Computed values

Q: What does r2SCAN meta-GGA give for InFeV6 (No. 200)?
A: The E_f is 0.0 eV atom⁻¹.